Simulation summary

We ran PBE on the (100) face of ordered Hf0.5Zr0.5O2 (C2/m, No. 12) (17.7 Å thick) (remark: doubtful: the cells may differ in a second way, such as a distortion that only some of them made, so their differences needn't come from the stated change) and found that its electron affinity is 3.05 eV.